formula  symmetry  functional  calculated band gap [eV]
IrBeSbTe2  #29  r²SCAN+rVV10  1.24